Computed values

r²SCAN gives Ca2MnO3 [Immm] a density of states within about 0.2 eV of the Fermi level of 0.112 states/eV per atom, a spin polarisation near the Fermi level of 6.30 % and a largest spin moment on one atom of 3.105 μB.
optPBE-vdW predicts that MgHfPtZn [F-43m] has a density of states within about 0.2 eV of the Fermi level of 0.482 states/eV per atom and a mean Fermi velocity of 4.435 10⁵ m/s.
GGA-PBEsol gives CuAl2-type In2Cu [I4/mcm] a density of states within about 0.2 eV of the Fermi level of 0.382 states/eV per atom.
AM05 predicts that rhombohedral IrAuCu2 [R3m] has a density of states within about 0.2 eV of the Fermi level of 0.646 states/eV per atom and a mean Fermi velocity of 4.221 10⁵ m/s.
r²SCAN+D3(BJ) gives monoclinic TiSnSe4 [C2/m] a density of states within about 0.2 eV of the Fermi level of 0.275 states/eV per atom, a shear modulus (Hill average) of 16.99 GPa, a Young's modulus (Hill average) of 43.59 GPa and a Poisson's ratio (Hill average) of 0.283.
WC predicts that tetragonal NaLaYAg [P4mm] has a density of states within about 0.2 eV of the Fermi level of 0.978 states/eV per atom.
r²SCAN gives tetragonal Mg5Sc3 [I4/mmm] a density of states within about 0.2 eV of the Fermi level of 0.834 states/eV per atom.
rev-vdW-DF2 gives tetragonal SrPd2SiAs [I4mm] a density of states within about 0.2 eV of the Fermi level of 0.488 states/eV per atom.